| crystal | space group | system | theory | theoretical band-gap energy [eV] | measured |
|---|---|---|---|---|---|
| ilmenite CdSnO3 | R-3 | -2.4% biaxial strain in the (10-10) plane | HSE06 hybrid DFT | 2.83 | unstrained CdSnO3 (ilmenite, R-3): band gap = 3.07 eV |
| gold cyanide | P6mm | - | sX-LDA | 2.16 | - |
| RbIBr2 | P63/mmc | - | DD-RSH-CAM | 4.88 | - |
| CaO<sub>3</sub> | Aea2 | +1% (001) biaxial strain | PBE0 | 5.35 | - |
| ZnMoO4 | P21/c | -1% biaxial strain in the (001) plane | HSE06 hybrid DFT | 5.80 | unstrained ZnMoO4 (wolframite, P2/c): band gap = 3.22 eV |
| CuInAl3GaO8 | R3m | - | HSE06 hybrid DFT | 1.44 | - |
| LaPtIn3 | I4mm | +2% biaxial strain in the (001) plane | HISS | 0.00 | - |
| ZnCdTe2 | P-4m2 | 1 + 1 superlattice | optB88-vdW | 0.77 | - |
| orthorhombic lanthanum gallate | Pnma | [001], [010] shear strain component = +3% | DFT (PBEsol) | 3.65 | unstrained LaGaO3 (orthorhombic perovskite, Pnma): band gap = 4.4 eV |
| Pb4Zn2Se3Te3 | Cm | on the lattice of Pb4Cd2Se3Te3 | DFT-LDA | 0.20 | - |
| InGaAl2N4 | C2/m | at 4 GPa | PBE0 | 4.36 | - |
| PdNiGe | P4/nmm | - | TASK | 0.00 | - |